At the harmonic transition-state theory on rev-vdW-DF2 level, the decomposition PH* → H* + P* on the Si-terminated RhSi(011) slab (MnP prototype, axes b < a < c) (remark: this method missed its lab check on barriers) shows a log10 of the rate constant of the forward reaction in s⁻¹ at 200 °C of 8.5, a log10 of the rate constant of the forward reaction in s⁻¹ at 300 °C of 9.3, a log10 of the rate constant of the forward reaction in s⁻¹ at 400 °C of 9.9 and a lg(k_rev/s⁻¹) at 300 °C, site-normalised, unit coverages of 7.9.
At the harmonic transition-state theory on RPBE//rev-vdW-DF2 level, the reaction CN* → C* + N* on Si-terminated C54-TiSi2(111) (remark: the surface itself rearranges) shows a log10 of the rate constant of the forward reaction in s⁻¹ at 200 °C of 2.4, a log10 of the rate constant of the forward reaction in s⁻¹ at 300 °C of 4.3, a log10 of the rate constant of the forward reaction in s⁻¹ at 400 °C of 5.7 and a lg(k_rev/s⁻¹) at 300 °C, site-normalised, unit coverages of -5.5.
According to harmonic transition-state theory on RPBE//rev-vdW-DF2, *C2H5 + *O → *C2H4 + *OH on Ir(111) has a base-10 logarithm of the per-site forward rate constant in s⁻¹ at 200 °C and unit coverages of -1.1, a base-10 logarithm of the per-site forward rate constant in s⁻¹ at 300 °C and unit coverages of 1.2, a base-10 logarithm of the per-site forward rate constant in s⁻¹ at 400 °C and unit coverages of 2.9 and a lg(k_rev/s⁻¹) at 300 °C, site-normalised, unit coverages of 2.3.
At the harmonic transition-state theory on optB88-vdW//rev-vdW-DF2 level, the reaction Cu(Cp)* + H* → Cu* + CpH* on Cu(111) (remark: the same calculation in rev-vdW-DF2 missed its lab check on barriers; only an estimate, as no saddle converged) shows a base-10 logarithm of the per-site forward rate constant in s⁻¹ at 200 °C and unit coverages of 0.2, a base-10 logarithm of the per-site forward rate constant in s⁻¹ at 300 °C and unit coverages of 2.5, a base-10 logarithm of the per-site forward rate constant in s⁻¹ at 400 °C and unit coverages of 4.1 and a lg(k_rev/s⁻¹) at 300 °C, site-normalised, unit coverages of 8.1.
At the harmonic transition-state theory on optB88-vdW//rev-vdW-DF2 level, the reaction Ti(CH3C(CH3)O)* → Ti* + CH3C(CH3)O* on N/Ti-terminated TiN(100) (remark: the same calculation in rev-vdW-DF2 missed its lab check on barriers) shows a log10 of the rate constant of the forward reaction in s⁻¹ at 200 °C of -4.6, a log10 of the rate constant of the forward reaction in s⁻¹ at 300 °C of -1.4, a log10 of the rate constant of the forward reaction in s⁻¹ at 400 °C of 0.9 and a lg(k_rev/s⁻¹) at 300 °C, site-normalised, unit coverages of 12.6.
At the harmonic transition-state theory on r2SCAN+rVV10//rev-vdW-DF2 level, Al(CH3CH(CH2)CH3)(Me-amd)* → Al(Me-amd)* + CH3CH(CH2)CH3* on the Al/Co-terminated CoAl(110) surface (Me-amd: N,N'-dimethylacetamidinate) (remark: the same calculation in rev-vdW-DF2 missed its lab check on barriers; the slab's lower magnetic state isn't used) shows a log10 of the rate constant of the forward reaction in s⁻¹ at 200 °C of 12.8, a log10 of the rate constant of the forward reaction in s⁻¹ at 300 °C of 13.0, a log10 of the rate constant of the forward reaction in s⁻¹ at 400 °C of 13.1 and a lg(k_rev/s⁻¹) at 300 °C, site-normalised, unit coverages of 8.2.
According to harmonic transition-state theory on r2SCAN+rVV10//rev-vdW-DF2, the reaction O2* → 2 O* on Si-terminated tetragonal MoSi2(112) precovered with 12.1 O per nm² (1.24 nm² cell) (remark: the same calculation in rev-vdW-DF2 missed its lab check on clean surfaces' barriers; the surface itself rearranges; it may split as it lands; the layer has a lower arrangement that the search missed; the layer rearranges into a higher form than its reference, and a lower one may exist; may include a further rebuilding of the surface; the path may rise further; only an estimate, as no saddle converged) has a log10 of the rate constant of the forward reaction in s⁻¹ at 200 °C of 5.3, a log10 of the rate constant of the forward reaction in s⁻¹ at 300 °C of 6.7 and a log10 of the rate constant of the forward reaction in s⁻¹ at 400 °C of 7.7.
According to harmonic transition-state theory on r2SCAN+rVV10//rev-vdW-DF2, the reaction H2O* + Cl* → HCl* + OH* on Si-terminated PtSi(011) (axes b < a < c) (remark: the same calculation in rev-vdW-DF2 missed its lab check on barriers; a lower minimum lies just before the saddle) has a base-10 logarithm of the per-site forward rate constant in s⁻¹ at 200 °C and unit coverages of 9.2, a base-10 logarithm of the per-site forward rate constant in s⁻¹ at 300 °C and unit coverages of 9.7 and a base-10 logarithm of the per-site forward rate constant in s⁻¹ at 400 °C and unit coverages of 10.1.
According to harmonic transition-state theory on rev-vdW-DF2, the decomposition of surface-bound HCOOH to surface-bound HCOO and H on Rh(111) with 4.0 coadsorbed C atoms per nm² (1.01 nm² cell) (remark: this method missed its lab check on clean surfaces' barriers) has a log10 of the rate constant of the forward reaction in s⁻¹ at 200 °C of 7.3, a log10 of the rate constant of the forward reaction in s⁻¹ at 300 °C of 8.2, a log10 of the rate constant of the forward reaction in s⁻¹ at 400 °C of 8.9 and a lg(k_rev/s⁻¹) at 300 °C, site-normalised, unit coverages of 6.4.
At the harmonic transition-state theory on RPBE//rev-vdW-DF2 level, SiBr2Cl2(ads) → SiBrCl2(ads) + Br(ads) on Si-terminated Mo5Si3(110) (remark: DFT didn't follow the whole path; the reactant is unbound in this method, so this means little) shows a log10 of the rate constant of the forward reaction in s⁻¹ at 200 °C of 5.5, a log10 of the rate constant of the forward reaction in s⁻¹ at 300 °C of 6.7 and a log10 of the rate constant of the forward reaction in s⁻¹ at 400 °C of 7.6.
At the harmonic transition-state theory on RPBE//rev-vdW-DF2 level, the reaction SiH2N(C(CH3)(NCH3))(CH3)* → Me-amd* + SiH2* on Ru(0001) (Me-amd: N,N'-dimethylacetamidinate) shows a log10 of the rate constant of the forward reaction in s⁻¹ at 200 °C of 13.0, a log10 of the rate constant of the forward reaction in s⁻¹ at 300 °C of 13.1, a log10 of the rate constant of the forward reaction in s⁻¹ at 400 °C of 13.1 and a lg(k_rev/s⁻¹) at 300 °C, site-normalised, unit coverages of 7.9.
According to harmonic transition-state theory on optB88-vdW//rev-vdW-DF2, *C2H5 + *O → *C2H4 + *OH on Mo(110) (remark: the same calculation in rev-vdW-DF2 missed its lab check on barriers) has a base-10 logarithm of the per-site forward rate constant in s⁻¹ at 200 °C and unit coverages of 0.4, a base-10 logarithm of the per-site forward rate constant in s⁻¹ at 300 °C and unit coverages of 2.6, a base-10 logarithm of the per-site forward rate constant in s⁻¹ at 400 °C and unit coverages of 4.2 and a lg(k_rev/s⁻¹) at 300 °C, site-normalised, unit coverages of 7.8.
At the harmonic transition-state theory on rev-vdW-DF2 level, the TaSi2(10-12) surface reaction of H2O* with O* to yield 2 OH* (terminating layer Si) (remark: this method missed its lab check on barriers; the surface itself rearranges) shows a base-10 logarithm of the per-site forward rate constant in s⁻¹ at 200 °C and unit coverages of 11.3, a base-10 logarithm of the per-site forward rate constant in s⁻¹ at 300 °C and unit coverages of 11.3 and a base-10 logarithm of the per-site forward rate constant in s⁻¹ at 400 °C and unit coverages of 11.3.
At the harmonic transition-state theory on r2SCAN+rVV10//rev-vdW-DF2 level, the decomposition of adsorbed Ta(CH3CH(CH2)CH3)Cl4 to adsorbed Ta(CH3C(CH2)CH3)Cl4 and an adsorbed hydrogen atom on the aluminum-terminated (110) surface of Al3Ta (remark: the same calculation in rev-vdW-DF2 missed its lab check on barriers; the barrier may be too low, as DFT didn't follow the whole path) shows a log10 of the rate constant of the forward reaction in s⁻¹ at 200 °C of 3.3, a log10 of the rate constant of the forward reaction in s⁻¹ at 300 °C of 5.0, a log10 of the rate constant of the forward reaction in s⁻¹ at 400 °C of 6.2 and a lg(k_rev/s⁻¹) at 300 °C, site-normalised, unit coverages of 9.9.
At the harmonic transition-state theory on optB88-vdW//rev-vdW-DF2 level, Al(C2H5)I* → AlI* + C2H5* on Al-terminated γ-TiAl(110) (remark: the same calculation in rev-vdW-DF2 missed its lab check on barriers) shows a log10 of the rate constant of the forward reaction in s⁻¹ at 200 °C of 8.2, a log10 of the rate constant of the forward reaction in s⁻¹ at 300 °C of 8.9, a log10 of the rate constant of the forward reaction in s⁻¹ at 400 °C of 9.4 and a lg(k_rev/s⁻¹) at 300 °C, site-normalised, unit coverages of 11.5.
At the harmonic transition-state theory on rev-vdW-DF2 level, cyclo[CH(SiH3)CHCHCHCH]* → cyclo[CH(SiH2)CHCHCHCH]* + H* on Ru/Si-terminated CsCl-type RuSi(110) (remark: this method missed its lab check on barriers; it probably has a faster way to split) shows a log10 of the rate constant of the forward reaction in s⁻¹ at 200 °C of 10.9, a log10 of the rate constant of the forward reaction in s⁻¹ at 300 °C of 11.3, a log10 of the rate constant of the forward reaction in s⁻¹ at 400 °C of 11.6, a lg(k_rev/s⁻¹) at 300 °C, site-normalised, unit coverages of 10.5 and a reactive sticking coefficient at 300 °C (log10) of 0.0.
According to harmonic transition-state theory on rev-vdW-DF2, the reaction Ti(N(CH3)2)Cl2* → Ti(N(CH3)2)Cl* + Cl* on Al-terminated Al3Ti(110) (remark: this method missed its lab check on barriers) has a log10 of the rate constant of the forward reaction in s⁻¹ at 200 °C of 7.9, a log10 of the rate constant of the forward reaction in s⁻¹ at 300 °C of 8.7 and a log10 of the rate constant of the forward reaction in s⁻¹ at 400 °C of 9.3.
According to harmonic transition-state theory on RPBE//rev-vdW-DF2, the reaction CH3CH2CH2CH* → CH3CH2CH2C* + H* on Si-terminated NbSi2(10-12) has a log10 of the rate constant of the forward reaction in s⁻¹ at 200 °C of 7.4, a log10 of the rate constant of the forward reaction in s⁻¹ at 300 °C of 8.4, a log10 of the rate constant of the forward reaction in s⁻¹ at 400 °C of 9.1 and a lg(k_rev/s⁻¹) at 300 °C, site-normalised, unit coverages of 5.5.
According to harmonic transition-state theory on RPBE//rev-vdW-DF2, CH3OH* → CH3* + OH* on Al/Rh-terminated RhAl(110) has a log10 of the rate constant of the forward reaction in s⁻¹ at 200 °C of -2.5, a log10 of the rate constant of the forward reaction in s⁻¹ at 300 °C of 0.3, a log10 of the rate constant of the forward reaction in s⁻¹ at 400 °C of 2.3, a lg(k_rev/s⁻¹) at 300 °C, site-normalised, unit coverages of -2.6 and a reactive sticking coefficient at 300 °C (log10) of -14.6.
According to harmonic transition-state theory on optB88-vdW//rev-vdW-DF2, the reaction CNH* → CN* + H* on Al/Ni-terminated NiAl(110) precovered with 6.4 CN per nm² (0.94 nm² cell) (remark: the same calculation in rev-vdW-DF2 missed its lab check on clean surfaces' barriers; the layer rearranges into a higher form than its reference, and a lower one may exist) has a log10 of the rate constant of the forward reaction in s⁻¹ at 200 °C of -2.4, a log10 of the rate constant of the forward reaction in s⁻¹ at 300 °C of 0.2, a log10 of the rate constant of the forward reaction in s⁻¹ at 400 °C of 2.1 and a lg(k_rev/s⁻¹) at 300 °C, site-normalised, unit coverages of 2.4.
According to harmonic transition-state theory on r2SCAN+rVV10//rev-vdW-DF2, the reaction AlCpI* → Al(Cp)* + I* on Al-terminated θ-CuAl2(001) (remark: the same calculation in rev-vdW-DF2 missed its lab check on barriers; the saddle has no imaginary mode on a rigid slab) has a log10 of the rate constant of the forward reaction in s⁻¹ at 200 °C of 9.4, a log10 of the rate constant of the forward reaction in s⁻¹ at 300 °C of 9.6, a log10 of the rate constant of the forward reaction in s⁻¹ at 400 °C of 9.8 and a lg(k_rev/s⁻¹) at 300 °C, site-normalised, unit coverages of 9.1.
At the harmonic transition-state theory on optB88-vdW//rev-vdW-DF2 level, Ta(CO)4* dissociation into Ta(CO)3* + CO* on the nitrogen-terminated (10-11) surface of ε-TaN (remark: the same calculation in rev-vdW-DF2 missed its lab check on barriers) shows a log10 of the rate constant of the forward reaction in s⁻¹ at 200 °C of 8.6, a log10 of the rate constant of the forward reaction in s⁻¹ at 300 °C of 9.2, a log10 of the rate constant of the forward reaction in s⁻¹ at 400 °C of 9.7 and a lg(k_rev/s⁻¹) at 300 °C, site-normalised, unit coverages of 5.8.
According to harmonic transition-state theory on rev-vdW-DF2, the dissociation of adsorbed CH3CH2CH2 into adsorbed CH3CH2CH and H on Mo/N-terminated β-Mo2N(001) (remark: this method missed its lab check on barriers) has a log10 of the rate constant of the forward reaction in s⁻¹ at 200 °C of 8.3, a log10 of the rate constant of the forward reaction in s⁻¹ at 300 °C of 9.1, a log10 of the rate constant of the forward reaction in s⁻¹ at 400 °C of 9.6 and a lg(k_rev/s⁻¹) at 300 °C, site-normalised, unit coverages of 5.5.
At the harmonic transition-state theory on r2SCAN+rVV10//rev-vdW-DF2 level, the surface reaction CH2CHCH2_ads → CH2CH_ads + CH2_ads on NiSi2(111), Si termination (remark: the same calculation in rev-vdW-DF2 missed its lab check on barriers) shows a log10 of the rate constant of the forward reaction in s⁻¹ at 200 °C of -4.9, a log10 of the rate constant of the forward reaction in s⁻¹ at 300 °C of -1.6, a log10 of the rate constant of the forward reaction in s⁻¹ at 400 °C of 0.8 and a lg(k_rev/s⁻¹) at 300 °C, site-normalised, unit coverages of 3.0.
According to harmonic transition-state theory on RPBE//rev-vdW-DF2, the reaction cyclo[CCCHCHCCCHCH]* → CHCHCCCHCHCC* on Al/Ir-terminated IrAl(110) has a log10 of the rate constant of the forward reaction in s⁻¹ at 200 °C of -4.9, a log10 of the rate constant of the forward reaction in s⁻¹ at 300 °C of -1.6, a log10 of the rate constant of the forward reaction in s⁻¹ at 400 °C of 0.7 and a log10 of the reverse rate constant in s⁻¹ at 300 °C of -2.8.
At the harmonic transition-state theory on rev-vdW-DF2 level, the reaction Ru(CH3CH(CH2)CH3)Cl3* → RuCl3* + CH3CH(CH2)CH3* on Al-terminated RuAl(100) (remark: this method missed its lab check on barriers) shows a log10 of the rate constant of the forward reaction in s⁻¹ at 200 °C of 0.6, a log10 of the rate constant of the forward reaction in s⁻¹ at 300 °C of 2.8 and a log10 of the rate constant of the forward reaction in s⁻¹ at 400 °C of 4.3.
At the harmonic transition-state theory on optB88-vdW//rev-vdW-DF2 level, the reaction NiCp2* + H* → Ni(Cp)* + CpH* on Ni-terminated δ-Ni2Si(100) (axes b < a < c) (remark: the same calculation in rev-vdW-DF2 missed its lab check on barriers; the path may rise further; only an estimate, as no saddle converged) shows a base-10 logarithm of the per-site forward rate constant in s⁻¹ at 200 °C and unit coverages of 1.8, a base-10 logarithm of the per-site forward rate constant in s⁻¹ at 300 °C and unit coverages of 3.9, a base-10 logarithm of the per-site forward rate constant in s⁻¹ at 400 °C and unit coverages of 5.4 and a lg(k_rev/s⁻¹) at 300 °C, site-normalised, unit coverages of -18.6.